Computed values

Crystal; Case; Theory; Remark; Initial-state O 1s binding-energy shift (relative to its element's mean in the defect-free film) [eV]; Initial-state O 1s binding-energy shift (relative to the same atom without the defect) [eV]
a-InGaZnO4 (cooling rate 3 K/ps); "O atom (bonded to 3 Ga; 3.84 Å from the defect) at interstitial H (charge -1; as H on metal; nearest metals In at 1.7 Å, Zn at 2.5 Å, Ga at 2.7 Å, Ga at 2.7 Å and Ga at 3.6 Å)"; DFT-r2SCAN; "not checked against measurements; a learned potential made the glass; usually not the lowest form at this charge; includes a lasting rearrangement of the glass; without the cell's charged background, about 0.2 eV higher per unit of positive charge; with the core hole its sign may differ"; 0.10; -0.02